DFT results

[optB88-vdW//rev-vdW-DF2] Langmuir–Hinshelwood step Si2H6* + Br* → SiH3SiH2* + HBr* on Br-precovered (6.5 Br per nm²), Si-terminated NbSi2(10-12), surface cell area 1.53 nm² (remark: the same calculation in rev-vdW-DF2 missed its lab check on clean surfaces' barriers; the surface itself rearranges; an adsorbed state may be short-lived; the barrier may be too high, as the path starts above the reactants' lowest state; the layer rearranges into a higher form than its reference, and a lower one may exist): activation energy relative to the separately adsorbed reactants = 2.28 eV
[rev-vdW-DF2] surface step CCH2CHCCCHCHC* + O* → CCHCHCCCHCHC* + OH* on the (100) face of iridium (remark: this method missed its lab check; a much lower path may exist): activation energy relative to the separately adsorbed reactants = 1.36 eV
[RPBE//rev-vdW-DF2] step MoO2Br2* + Si* → MoO2Br* + SiBr* on Mo(321) with a preadsorbed Si coverage of 5.4 nm⁻², surface cell area 1.11 nm² (remark: it may split as it lands): activation energy relative to the separately adsorbed reactants = 0.61 eV
[r2SCAN+rVV10//rev-vdW-DF2] ZrCl4* + AlH3* → AlH3Cl* + ZrCl3* over Al-terminated ZrAl3(110) in the D0_23 structure (remark: the same calculation in rev-vdW-DF2 missed its lab check): activation energy relative to the separately adsorbed reactants = 1.35 eV
[r2SCAN+rVV10//rev-vdW-DF2] reaction Ru(cymene)(chd)* + O* → Ru(cymene)* + cyclo[CH(O)CH2CH2CHCHCH]* on Ru(0001) precovered with 7.5 O per nm², 1.59 nm² cell, chd: 1,3-cyclohexadiene, cymene: p-cymene (remark: the same calculation in rev-vdW-DF2 missed its lab check on clean surfaces' barriers; includes a transfer of charge that depends on the cell, and is probably overstated; the path may rise further; only an estimate, as no saddle converged): activation energy relative to the separately adsorbed reactants = 1.45 eV
[r2SCAN+rVV10//rev-vdW-DF2] RhCl(CO)2* + H* -> Rh(CO)2* + HCl* on Al/Rh-terminated RhAl(110), H precoverage 11.9 per nm², surface cell area 1.01 nm² (remark: the same calculation in rev-vdW-DF2 missed its lab check on clean surfaces' barriers): activation energy relative to the separately adsorbed reactants = 1.39 eV
[rev-vdW-DF2] elementary step AlI3(ads) + CuCl(ads) → AlClI3(ads) + Cu(ads) on θ-CuAl2(101) (Al/Cu termination) (remark: this method missed its lab check; the path's real top is probably higher; only an estimate, as no saddle converged; further bonds break past the saddle; the top lies below the separated reactants or products): activation energy relative to the separately adsorbed reactants = 0.40 eV
[RPBE//rev-vdW-DF2] reaction of adsorbed MoCl5 with adsorbed hydrogen to form adsorbed MoCl4 and adsorbed HCl on Mo/Si-terminated tetragonal MoSi2(110) (remark: the saddle is only one stage's, and another may be higher; DFT didn't follow the whole path): activation energy relative to the separately adsorbed reactants = 1.75 eV